Calculated properties

crystal	space group	system	method	remark	result
the reaction CH3OH* → CH2OH* + H* on Ni(111)	-	-	rev-vdW-DF2	-	C-H distance in the transition state (breaking bond) 1.56 Å; magnitude of the transition state's imaginary frequency (rigid slab) 857 cm-1; net Bader charge on the adsorbate in the transition state -0.04 e; zero-point correction to the forward barrier -0.19 eV
a-InGaZnO (In:Ga:Zn = 1:1:4)	-	O atom (bonded to 2 Ga and 1 Zn; 3.14 Å from the defect) at an O vacancy holding two H (charge +2; as one H on metal and a hydroxyl; the missing O was bonded to 1 In and 3 Zn; nearest metals Zn at 1.9 Å, Zn at 2.0 Å, Zn at 2.4 Å, In at 2.6 Å and Ga at 3.1 Å)	r²SCAN	such values missed their lab check; a learned potential made the glass	quadrupole coupling C_Q of ¹⁷O 5.53 MHz; field-gradient asymmetry η 0.55
gas-phase dissociative ionization e⁻ + GeMe2Cl2 → GeMeCl2 + CH3⁺ + 2 e⁻	-	-	ωB97M-V//ωB97X-D3(BJ)	not checked against measurements	thermochemical threshold energy at 0 K 13.11 eV
*CH4 → *CH3 + *H over Mo(111)	-	-	RPBE//rev-vdW-DF2	the reactant is unbound in this method, so this means little	activation barrier from the adsorbed reactant 0.77 eV
a-InGaZnO (In:Ga:Zn = 1:3:6)	-	Zn atom (bonded to 4 O; 2.48 Å from the defect) at an O vacancy (charge +2; the missing O was bonded to 1 Ga and 2 Zn; nearest metals Zn at 1.9 Å, Ga at 2.4 Å, Zn at 2.5 Å, Ga at 2.8 Å and Zn at 3.6 Å)	LAK on r2SCAN geometries	such values missed their lab check; a learned potential made the glass	quadrupole coupling C_Q of ⁶⁷Zn -40.9 MHz
gas-phase dissociative ionization e⁻ + ScMe2(OH) → ScMe2 + OH⁺ + 2 e⁻	-	-	PBE0-D3(BJ)//ωB97X-D3(BJ)	not checked against measurements	thermochemical threshold energy at 0 K 18.29 eV
uncovered (111) face of CoSi2 with a terminal silicon–cobalt–silicon trilayer	-	C atom (bonded to 3 H and C; C-C 1.54 Å) of intact adsorbed AlEt3, adsorbate coverage of 0.91 per nm²	RPBE ΔSCF on r2SCAN+rVV10 geometries	not checked against measurements; at best metastable, as a reacted form is lower	core-level C 1s binding-energy shift (relative to C bonded to 3 H and C in gaseous AlEt3, after adding the adsorbate-free surface's work function) -1.02 eV
gas-phase reaction MgCp(iBu) → MgCp + iBu	-	-	CCSD(T)//PBE0-D3(BJ)	not checked against measurements	bond dissociation enthalpy at 298 K 255.7 kJ/mol
P21/c Hf0.5Zr0.5O2 with 18.8% of the cations replaced by Sc, charge-balanced by O vacancies at 4.69% site concentration	-	cell and ions relaxed to zero stress, single Hf13Zr13Sc6O61 SQS cell	GGA-PBEsol	not checked against measurements; the polar phase is strongly distorted; a more distorted form of the stress-free polar phase is lower	energy relative to the polar Pca21 phase -49.9 meV per formula unit
dissociation step *CH3CO → *CH3 + *CO on the (111) facet of Ir	-	-	r2SCAN+rVV10//rev-vdW-DF2	not checked against measurements	reaction energy (each species adsorbed separately) -0.54 eV
amorphous InGaZnO4 (cooled at 3 K/ps)	-	O atom (bonded to 1 In, 1 Ga and 1 Zn; 3.81 Å from the defect) at an O vacancy holding two H (charge +2; as one H on metal and a hydroxyl; the missing O was bonded to 2 In, 1 Ga and 1 Zn; nearest metals Ga at 1.9 Å, Zn at 2.1 Å, In at 2.3 Å, In at 2.5 Å and Zn at 3.3 Å)	LAK on r2SCAN geometries	such values missed their lab check; a learned potential made the glass	quadrupole coupling C_Q of ¹⁷O -2.93 MHz
the gas-phase oxidative addition Rh(EtCp)(CO) + NH3 → RhH(EtCp)(NH2)(CO)	-	-	transition-state theory with Eckart tunneling on PBE0-D3(BJ)//ωB97X-D3(BJ)	the same calculation in ωB97M-V missed its lab check on rates; may be far slower at low pressure; the pair may be trapped as a complex	log10 of the rate constant in cm³ molecule⁻¹ s⁻¹ (100 °C, high-pressure limit) -14.2; log10 of the rate constant in cm³ molecule⁻¹ s⁻¹ (200 °C, high-pressure limit) -14.2; log10 of the rate constant in cm³ molecule⁻¹ s⁻¹ (300 °C, high-pressure limit) -14.1; log10 of the rate constant in cm³ molecule⁻¹ s⁻¹ (400 °C, high-pressure limit) -14.1
amorphous Ta2O5 between TiN(001) electrodes with 5.2 more O per nm²	-	O atom (bonded to 1 Ti at 1.83 Å and 1 Ta at 1.86 Å with an angle of 121°; 1.8 Å into the amorphous Ta2O5 from the electrode's outer plane) in a stack	PBEsol ΔSCF on r2SCAN geometries	atoms' shifts narrowly missed their lab check; one small model of the interface; the shift's zero is unsure by a few tenths of an eV	core-level O 1s binding-energy shift (relative to the mean line 3 to 5.5 Å from the metal in the amorphous Ta2O5) -0.62 eV; initial-state part of the O 1s shift (relative to the mean line 3 to 5.5 Å from the metal in the amorphous Ta2O5) -0.11 eV; final-state (screening) part of the O 1s shift (relative to the mean line 3 to 5.5 Å from the metal in the amorphous Ta2O5) -0.51 eV
clean (0001)-oriented α-Al2O3 surface	-	C atom (in C4H12NSi; bonded to 3 H and Si; C-Si 1.86 Å) of the adsorbed product of the step SiMe2(NMe2)2 → SiMe2(NMe2)* + NMe2*, adsorbate coverage of 0.73 per nm²	r2SCAN ΔSCF on r2SCAN+rVV10 geometries	its lab check passed, but had no case like this; the product may have lower forms	core-level C 1s binding energy (from the vacuum level of the adsorbate-free surface, calibrated to one measured line) 289.06 eV
dissociative electron ionisation of an isolated SiFBrI molecule into SiFBr⁺, atomic iodine and 2 outgoing electrons	-	-	PBE0-D3(BJ)//ωB97X-D3(BJ)	not checked against measurements	thermochemical threshold energy at 0 K 11.27 eV
C	Fd-3m	substitutional Nb impurity, energetically preferred configuration in each charge state	HSE06	-	change in formation energy at a hydrostatic volume change of -1.5% (charge -1, Fermi level at the valence band top) 684 meV; change in formation energy at a hydrostatic volume change of +1.5% (charge -1, Fermi level at the valence band top) -670 meV; change in formation energy at -2% biaxial strain in the (001) plane in the most favourable orientation (charge -1, Fermi level at the valence band top) 1452 meV; change in formation energy at +2% biaxial strain in the (001) plane in the most favourable orientation (charge -1, Fermi level at the valence band top) -1827 meV; change in formation energy at -1% strain under uniaxial stress along [110] in the most favourable orientation (charge -1, Fermi level at the valence band top) 335 meV; change in formation energy at +1% strain under uniaxial stress along [110] in the most favourable orientation (charge -1, Fermi level at the valence band top) -459 meV